First-principles data

compound	system	functional	remark	result
rutile-type TiO₂ incorporating 3 Sc on the Ti sublattice and 1 Sc in the interstices per 12 formula units	lowest-energy configuration found, relaxed to zero stress, space group P1, parent rutile axes with a ≤ b	DFT-LDA	the same calculation in r2SCAN+rVV10 missed its lab check; the rutile cell can't hold a distortion that may lower it; undoped rutile TiO2 comes out much too soft	soft-mode frequency (E ∥ a) 84 1/cm; polar soft-mode frequency ωSM along b 60 1/cm; soft-mode frequency along the c axis 100 1/cm; fraction of the a-axis ionic permittivity due to the soft mode 0.16; soft-mode fraction of the ionic dielectric tensor component ε_ion,bb 0.12; ratio of the soft-mode dielectric strength to the ionic permittivity along c 0.12
a-Si₃N₄ with an areal density of 4.3 per nm² for NH₂ and 4.3 per nm² for NH	reaction N-H* + Ru(EtCp)2 → N-Ru(EtCp)* + EtCpH (Ru(EtCp)2 = bis(ethylcyclopentadienyl)ruthenium) at a full inhibitor layer of butanoic acid (bound by nPrCOOH + NH2* → C4H7O2* + NH3; 4.3 per nm²), lateral cell area: 1.16 nm²	ωB97M-V//r2SCAN+rVV10	not checked against measurements; from a constrained structure, not a true saddle; its edge-sharing tetrahedra may be unusually reactive; one patch of a glass that a learned potential made; the slab has a lower form	transition-state energy relative to the separated reactants 5.57 eV; barrier height measured from the adsorbed state 6.55 eV; ΔETS, inhibited minus uninhibited surface, each at its best site 3.58 eV
ordinary-density a-SiO₂ constructed with a bond-switching algorithm	reaction Si-O + NH3 → Si-NH2 + H-O of one molecule with one Si-O bond, for one 1.64 Å Si–O bond selected for low product energy, attacked Si coordinated by 4 O, leaving O by 2 Si, Si–O–Si angle 143°	PBE0-D3(BJ) on r2SCAN+rVV10 geometries	the same calculation in r2SCAN+rVV10 missed its lab check on reaction energies; the glass is a bond-switching model	ΔEr with respect to the isolated gas molecule and the empty glass host (exothermic if < 0) -0.46 eV
short-circuited metal-insulator-metal stack (metal: Ni(111), insulator: wurtzite AlN(0001))	film thickness 8 cation planes, face-centered cubic nickel strained in-plane to match the film, atomically sharp interfaces, single-domain state	PBEsol with a finer k-mesh on r2SCAN+rVV10 geometries	the same calculation in HSE06 missed its lab check	Schottky barrier for electrons ΦBn (P away from the contact) 2.44 eV; Φn (P pointing toward the interface) 2.68 eV; hole barrier Φh at the interface with negative bound polarization charge 1.78 eV; Φp (P pointing toward the interface) 1.54 eV
the transition state of the gas-phase reaction MoO2Br2 + SiF(OH)(OSiH3)2 → MoO2(OSiF(OSiH3)2)Br + HBr	singlet path; second reactant: a molecular model of a silanol beside a fluoride; surface modeled: silica	ωB97X-D3(BJ)	-	bond-forming H···Br distance 1.55 Å; H–Br Mayer bond order (forming bond) 0.69
O interstitial in amorphous In-Ga-O (In:Ga = 1:1)	at a site where it rests at charge 0 as a peroxide ion, with O bonded to In at 2.19 Å, In at 2.24 Å, Ga at 2.33 Å, and O bonded to Ga at 1.87 Å, In at 2.36 Å	HISS	a learned potential made the glass; not checked against measurements, and a related check on crystals missed; one site in one model	charge-state transition level (-2/0) under the CBM 1.23 eV; charge-state transition level (-2/0) referenced to the VBM 2.27 eV
reaction Ru(EtCp)(dmpd)* → Ru(EtCp)* + dmpd* on Ru(10-11)	dmpd: 2,4-dimethylpentadienyl	RPBE//rev-vdW-DF2	the path may rise further; only an estimate, as no saddle converged; the reactant is unbound in this method, so this means little	activation energy from the adsorbed reactant 0.54 eV
CH₂-bridged OSG (SiCOH) with CH₂ at 25% of the bridging sites (modeled as Si₃₂C₁₆O₄₈H₃₂)	one H2 molecule	transition-state theory on r2SCAN+rVV10	not checked against measurements; the glass is a bond-switching model; uncertain by an order of magnitude or more; a real film may be far more permeable; in some cells the top is approximate, as no saddle converged	log10 P (P in mol m⁻¹ s⁻¹ Pa⁻¹, dilute gas, 25 °C, median of 5 cells) -17.6; log10 P (P in mol m⁻¹ s⁻¹ Pa⁻¹, dilute gas, 200 °C, median of 5 cells) -15.6; log10 P (P in mol m⁻¹ s⁻¹ Pa⁻¹, dilute gas, 400 °C, median of 5 cells) -14.6
amorphous In-Ga-Zn oxide (In:Ga:Zn = 4:2:3)	In atom (with a share of the trapped electrons; neighbours O at 2.11, 2.18, 2.21 and 2.38 Å; nearest metal Ga at 2.76 Å; 3.03 Å from the defect) at interstitial H (charge -1; as a hydroxyl; nearest metals Zn at 2.7 Å, Ga at 2.7 Å, Zn at 2.7 Å, In at 2.8 Å and In at 3.0 Å)	HSE06 ΔSCF on r2SCAN geometries	not checked against measurements; a learned potential made the glass; metals trap two of the electrons, and in HSE06 such forms are almost never as stable as charge +1; includes a lasting rearrangement of the glass; without the cell's charged background, about 0.2 eV higher per unit of positive charge	In 3d chemical shift in binding energy, referenced to the average of all In sites in the defect-free film -0.15 eV
SnS-structured monolayer GeS	ε_biaxial = -1%, nonpolar geometry using the polar state's lattice vectors	r2SCAN+rVV10	not checked against measurements; the gap closes away from the polar form, so it's sensitive to the k-mesh	E − E_polar 826.55 meV per 4-atom cell
gas-phase reaction BH2OC(CH3)(CHC(CH3)(O)) → CH3C(O)CHCCH2 + BH2OH	-	RPBE//PBE0-D3(BJ)	not checked against measurements	reaction enthalpy ΔrH at T = 298 K 159.0 kJ mol⁻¹
amorphous InGaZnO4 of low density (5.53 g/cm³)	O atom (bonded to 2 Ga and 1 Zn; 3.14 Å from the defect) at interstitial H (charge +1; as a hydroxyl; nearest metals Zn at 2.5 Å, Ga at 2.5 Å, Zn at 2.5 Å, Ga at 2.7 Å and Zn at 3.0 Å)	r²SCAN	such values missed their lab check; a learned potential made the glass	NQCC C_Q for ¹⁷O 5.35 MHz; electric-field-gradient (EFG) asymmetry η 0.63
added hydrogen atom in amorphous Ti₆₀Ni₄₀	lowest-energy site, averaged over cells	r²SCAN	a learned potential made the glass	distance from H to the nearest host atom 1.87 Å; coordination number of H 4
[PbF(H₂O)₃]+ in aqueous media	distorted seesaw, singlet	B3LYP-D4/C-PCM with no outer waters	-	maximum harmonic vibrational wavenumber 3830 1/cm
amorphous In-Ga-Zn oxide (In:Ga:Zn = 1:1:4)	O atom (neighbours Ga at 1.89 Å (which has 4 O), Zn at 1.96 Å (4 O), Zn at 2.04 Å (4 O), Zn at 2.09 Å (5 O); 2.46 Å from the defect) at an O vacancy (charge +2; the missing O was bonded to 1 In and 3 Zn; nearest metals Zn at 2.0 Å, Zn at 2.3 Å, In at 2.4 Å, Zn at 2.6 Å and Zn at 3.3 Å)	r2SCAN with half a core hole	such values missed their lab check; a learned potential made the glass	O K-edge XAS onset shift vs. the same atom in the defect-free structure 0.28 eV; defect-induced shift of the same atom's O K-edge absorption centroid -0.25 eV
a-HfO₂ (6.7 OH/nm²)	surface O atom (bonded to H and 3 Hf; 2.5 Å below the adsorbate-free surface's top heavy atom) beside reacted MeSO3H (split into CH3O3S (on Hf) and H (on O)), adsorbed at an areal density of 0.84/nm²	r2SCAN ΔSCF on r2SCAN+rVV10 geometries	its lab check passed, but had no case like this; one small patch, and a learned potential made the glass; other products may be lower	EB(O 1s) (adsorbate-free surface E_vac = 0, calibrated to one experimental line) 536.88 eV; O 1s binding energy shift relative to the substrate peak 2.53 eV; initial-state component of the O 1s binding energy shift with respect to the substrate line 1.57 eV; final-state relaxation term in BE(O 1s) − BE(substrate O 1s) 0.96 eV